[evGW0] ZrNF (P21/c): calculated band-gap energy = 3.68 eV